Computed values

formula	symmetry	system	method	remark	result
low quartz (SiO2)	-	zirconium–gallium defect pair (ZrSi–GaSi), total magnetic moment 2 μB for q = +1 and 1 μB for q = 0, metastable configuration at q = +1	DFT-r2SCAN	the same atoms are lower as another defect; one charge would lose its carrier to a band; depends on the cell's size; this method missed its lab check	(0/+) thermodynamic transition level above the valence band edge -0.21 eV; (0/+) thermodynamic transition level below the conduction band edge 6.82 eV
amorphous Al3O3N with one added Ag atom	-	ensemble mean over amorphous models, lowest-energy site in each	PBEsol on r²SCAN geometries	not checked against measurements; a learned potential made the glass; charge or spin leaves the guest in some cells	(+/2+) thermodynamic transition level above the valence band edge 0.02 eV
an extra Ir atom in amorphous ZrO2	-	mean over cells' lowest sites	r²SCAN+rVV10 on r²SCAN geometries	not checked against measurements; a learned potential made the glass	(+/3+) thermodynamic transition level above the valence band edge 2.01 eV; (−/+) thermodynamic transition level above the valence band edge 2.71 eV
wurtzite AlN	-	vacancy–calcium defect pair (VAl–CaAl), total magnetic moment 2 μB for q = -2 and 1 μB for q = -3, metastable configuration at q = -2	DFT-HSE06	the pair isn't bound at some charges	(3−/2−) thermodynamic transition level above the valence band edge 2.62 eV; (3−/2−) thermodynamic transition level below the conduction band edge 2.97 eV
m-HfO2	-	hydrogen–silicon defect pair (H_i–Si_Hf), total magnetic moment 1 μB for q = 0 and 0 μB for q = -1	DD-r²SCAN	one charge is never the lowest (negative U)	(−/0) thermodynamic transition level above the valence band edge 2.83 eV; (−/0) thermodynamic transition level below the conduction band edge 3.75 eV
antimonselite (Sb2Se3)	-	titanium interstitial (Ti_i)	r²SCAN+rVV10 with HSE06 band edges	a lower state may be missing; less sure for a partly filled d or f shell	(0/2+) thermodynamic transition level above the valence band edge 1.02 eV; (0/2+) thermodynamic transition level below the conduction band edge 0.39 eV; (−/0) thermodynamic transition level above the valence band edge 1.04 eV; (−/0) thermodynamic transition level below the conduction band edge 0.37 eV
In3AlAs4	P-43m, #215	platinum at the aluminum position (PtAl), alloy with ordered site occupancies	DFT-HSE06	spin-orbit coupling matters here, and is left out; less sure for a partly filled d or f shell; a lower state may be missing	(0/+) thermodynamic transition level above the valence band edge 0.35 eV; (0/+) thermodynamic transition level below the conduction band edge 0.69 eV; (−/0) thermodynamic transition level above the valence band edge 0.85 eV; (−/0) thermodynamic transition level below the conduction band edge 0.19 eV
hafnon (HfSiO4)	-	nitrogen interstitial (N_i)	G0W0@r²SCAN + r²SCAN relaxation energies	a lower state may be missing; an unsure finite-size correction; the carriers may be the host's own; a charge may not be stable; the host's gap may be too narrow; not converged with the cell's size; not checked against measurements	(3+/4+) thermodynamic transition level above the valence band edge 0.14 eV